At the LDA level, Al3CuPt4Sr2 (P-4m2, tetragonal) shows a DOS within ~0.4 eV of E_F of 0.443 states/eV per atom. At the PBEsol+DMFT level, rhombohedral Al8Mn5 shows a long-time d-shell moment in the paramagnet (maximum over sites) of 2.326 μ_B and a maximum short-time (τ = 0) d-shell moment of 2.857 μ_B. According to PBEsol0, ordered ZrS1.75Se0.25 (P3m1, trigonal) has a calculated largest spacing between adjacent energy levels near the Fermi level of 1.902 eV and a calculated E_LUMO − E_HOMO of 1.902 eV. According to PBEsol+U, Sb incorporated on the Al sublattice (Sb(Al)) in C54 Al2Ru (1 in 16) (remark: doubtful) has a total spin magnetic moment of the cell of 0.100 μ_B. At the PBEsol level, W incorporated on the Ga sublattice (W(Ga)) in D019 GaMn3 (1 in 6) (remark: not the ground state; doubtful) shows a DOS within ~0.4 eV of E_F of 1.201 states/eV per atom, a DOS spin polarization near E_F of -4.82 %, a total spin magnetic moment of the cell of 0.877 μ_B and a highest spin moment of any atom of 1.665 μ_B. At the HISS level, the (110) surface plane of AgAuTa (P4/nmm, tetragonal) (8.1 Å film) shows a WF of 4.3 eV. According to LDA, Au incorporated on the Pt sublattice (Au(Pt)) in AlPtCaSr (R3m, rhombohedral) (25% Au) has a DOS within ~0.4 eV of E_F of 0.778 states/eV per atom. According to BLYP, a neutral vacancy on the Al sublattice (V(Al)) in AlTaY (P4/nmm, tetragonal) (24-atom cell) has a DOS within ~0.4 eV of E_F of 1.030 states/eV per atom. According to HSE06, a neutral vacancy on the Se sublattice (V(Se)) (4-fold site) in HfCu2SSe2 (P-1, triclinic) (24-atom cell) has an average outward relaxation of the first-neighbor shell around the defect of -0.540 Å and a largest host-atom relaxation distance of 2.178 Å. According to r²SCAN+rVV10, Tl2SrO2 (R-3m, rhombohedral) has a calculated largest spacing between adjacent energy levels near the Fermi level of 1.978 eV and a calculated E_LUMO − E_HOMO of 1.978 eV. According to HSE03, the (100) surface plane of RhCuLaGe2 (I-4m2, tetragonal) (6.3 Å film) has a WF of 3.7 eV. At the r2SCAN level, neutral antisite Fe on the Si sublattice (Fe(Si)) in FeZr6Si2 (P31m, trigonal) (27-atom cell) shows a DOS within ~0.4 eV of E_F of 0.985 states/eV per atom. According to PBEsol, NiCoRhIr (R3m, rhombohedral) has a magnetic moment per atom of 0.6 μB per atom. At the rMS-RPBEl level, the (110) surface plane of RhZrMg2 (P4mm, tetragonal) (6.9 Å film) (remark: doubtful: it includes the strain energy of another functional's geometry) shows a surface energy γ of 1.2 J m-2. At the PBEsol level, Al incorporated on the Si sublattice (Al(Si)) in Sc3Si2 (P4/mbm, tetragonal) (1 in 12) shows a DOS within ~0.4 eV of E_F of 0.948 states/eV per atom. At the HSE06 level, neutral antisite S on the Se sublattice (S(Se)) (site 2 of 4) in ordered PbS0.125Se0.875 (Pmmm, orthorhombic) (32-atom cell) shows a calculated largest spacing between adjacent energy levels near the Fermi level of 0.792 eV and a calculated E_LUMO − E_HOMO of 0.792 eV. According to PET-OMat-S (machine-learned potential), Cs3Au2I (P4/mmm) has an elastic modulus C44 of 5.21 GPa and a Hill-averaged Poisson ratio of 0.238. According to OFR2, Ir2Y3Mg (P4/mmm, tetragonal) (remark: doubtful: it includes the strain energy of another functional's geometry) has a formation energy of -0.6 eV per atom. According to rVV10, a two-dimensional crystal of MoNbS3Se (Cm, monoclinic) (2 layers) has a cleavage energy E_cl of 0.5 J m-2. According to optB86b-vdW, a two-dimensional crystal of RhPCl2 (P3m1, trigonal) (2 layers) (remark: doubtful) has an ionization potential (IP) of 7.1 eV. According to r²SCAN+D3(BJ)-ATM, Br incorporated on the S sublattice (Br(S)) (site 1 of 4) in Mo3TiS4Se4 (P3m1, trigonal) (1 in 16) has a DOS within ~0.4 eV of E_F of 0.246 states/eV per atom. At the HSE06 level, the (100) surface plane of Ga3Mn (P42/mnm, tetragonal) (6.2 Å film) (remark: doubtful: it includes the strain energy of another functional's geometry) shows a surface energy γ of 0.9 J m-2. According to r²SCAN+SOC, the (101) surface plane of Ti2HfGe2 (P4/mbm, tetragonal) (12.2 Å film) has a DOS within ~0.2 eV of E_F of 0.783 states/eV per atom. According to HISS, the (100) surface plane of MnSc2Ge2 (P4/mbm, tetragonal) (13.0 Å film) (remark: not the ground state) has a DOS within ~0.2 eV of E_F of 0.330 states/eV per atom, a DOS spin polarization near E_F of 0.13 % and a highest spin moment of any atom of 4.533 μ_B.